Simulation summary

Calculations on the point defect Pd_{Ti} in rutile TiO2 (P42/mnm) with r2SCAN with HSE06 band edges (remark: further charges may be stable) yield a number of unpaired electrons (q = 0) of 0.00, a number of unpaired electrons (q = -1) of 1, a number of unpaired electrons (q = -2) of 2, a number of unpaired electrons (q = -3) of 1 and a number of unpaired electrons (q = -4) of 0.00. With r2SCAN with HSE06 band edges, we obtain for P vacancy in B2AsP (P-4m2) (remark: further charges may be stable) a number of unpaired electrons (q = 0) of 1, a number of unpaired electrons (q = -1) of 0.00 and a number of unpaired electrons (q = -2) of 1. Calculations on the point defect N_{O} in H-type La2Si2O7 (P-1) (crystallographic site 2i, (x, y, z) = (0.3, 0.9, 0.98)) with r2SCAN with HSE06 band edges yield a number of unpaired electrons (q = +3) of 0.00, a number of unpaired electrons (q = +2) of 1, a number of unpaired electrons (q = +1) of 0.00, a number of unpaired electrons (q = 0) of 1 and a number of unpaired electrons (q = -1) of 0.00. With r2SCAN+rVV10 with HSE06 band edges, we obtain for the point defect La_{Cu} in La3Cu3Bi4 (I-43d) (remark: further charges may be stable) a number of unpaired electrons (q = +2) of 0.00 and a number of unpaired electrons (q = +1) of 1. With r2SCAN+rVV10 with HSE06 band edges, we obtain for the point defect Va_{H} in C17H16N2 (P-1) (crystallographic site 2i, (x, y, z) = (0.44, 0.54, 0.37)) a number of unpaired electrons (q = +1) of 0.00 and a number of unpaired electrons (q = 0) of 1. Calculations on the point defect Va_{Ti} in TiFeIrAl (F-43m) with r2SCAN with HSE06 band edges yield a number of unpaired electrons (q = -2) of 2 and a number of unpaired electrons (q = -4) of 0.00. With r2SCAN with HSE06 band edges, we obtain for the point defect Li_{i} in Cs2SO4 (Pnma) (remark: further charges may be stable) a number of unpaired electrons (q = +1) of 0.00 and a number of unpaired electrons (q = 0) of 1. With r2SCAN with HSE06 band edges, we obtain for O on P's site in Ga3AlP4 (I-42m) a number of unpaired electrons (q = +1) of 0.00, a number of unpaired electrons (q = 0) of 1 and a number of unpaired electrons (q = -1) of 0.00. Calculations on Bi on In's site in bixbyite In2O3 (Ia-3) (site 24d at 0.28 0 0.25) with r2SCAN with HSE06 band edges (remark: further charges may be stable) yield a number of unpaired electrons (q = +2) of 0.00, a number of unpaired electrons (q = +1) of 1 and a number of unpaired electrons (q = 0) of 0.00. With r2SCAN with HSE06 band edges, we obtain for the point defect Va_{F} in SrSF (Cmce) a number of unpaired electrons (q = +1) of 0.00, a number of unpaired electrons (q = -1) of 0.00, a number of unpaired electrons (q = -2) of 1 and a number of unpaired electrons (q = -3) of 0.00. Calculations on the point defect C_{As} in Mg2SnSiAs4 (I-4) with r2SCAN+rVV10 with HSE06 band edges (remark: further charges may be stable) yield a number of unpaired electrons (q = 0) of 1 and a number of unpaired electrons (q = -1) of 0.00. Calculations on the point defect La_{Ca} in CaMgSe2 (R-3m) with r2SCAN with HSE06 band edges (remark: further charges may be stable) yield a number of unpaired electrons (q = +1) of 0.00 and a number of unpaired electrons (q = 0) of 1.